According to r2SCAN, the (110) facet of Ag3SbO4 [No. 91] has a surface energy of 0.69 J/m².
According to r2SCAN+rVV10, the (21-32) facet of BaAu5 intermetallic [No. 191] has a surface energy of 1.01 J/m².